Simulation summary

r2SCAN+SOC predicts that YB in No. 63 (remark: without LO-TO splitting) has an ω_max(Γ) of 951 cm⁻¹.